First-principles data

- first transition state in the aqueous cleavage of the Ti-N bond of Ti(OOH)(OH)2-NHTi(OH)3 (a cluster model of titanium nitride in peroxide) by HF2⁻, 3 further explicit waters, etchant at 1 mol/L, a path on which the metal first binds the new group; at this point: Ti-F forms: B3LYP-D4/C-PCM length of the Ti–N bond to the leaving group 2.110 angstrom, magnitude of the unstable-mode frequency 109 cm-1, internuclear distance of the nascent Ti–F bond 2.798 angstrom, angle of the bond being formed to the leaving-group bond 86 °
- transition state in the aqueous cleavage of the Ti-N bond of TiF3-NH2 (a cluster model of the oxidised surface of a nitride of Ti) by OH⁻, 3 further explicit waters, etchant at 1 mol/L, hydrolysis; at this point: Ti-N breaks: B3LYP-D4/C-PCM length of the Ti–N bond to the leaving group 2.937 angstrom, magnitude of the unstable-mode frequency 152 cm-1
- the fourth transition state in the aqueous cleavage of the Ti-N bond of TiF3-NHTi(OH)3 (a cluster model of the oxidised surface of a nitride of Ti) by H2O2 (keeping its O-O bond), 3 further explicit waters, etchant at 1 mol/L, a path on which the metal first binds the new group; at this point: Ti-N breaks: B3LYP-D4/C-PCM length of the Ti–N bond to the leaving group 2.900 angstrom, magnitude of the unstable-mode frequency 95 cm-1
- first transition state in the aqueous cleavage of the Ti-N bond of TiF3-NHTi(OH)3 (a cluster model of the oxidised surface of a nitride of Ti) by F⁻, 3 further explicit waters, etchant at 1 mol/L, a path on which the metal first binds the new group; at this point: Ti-F forms: B3LYP-D4/C-PCM length of the Ti–N bond to the leaving group 2.182 angstrom, magnitude of the unstable-mode frequency 101 cm-1, internuclear distance of the nascent Ti–F bond 2.907 angstrom, angle of the bond being formed to the leaving-group bond 93 °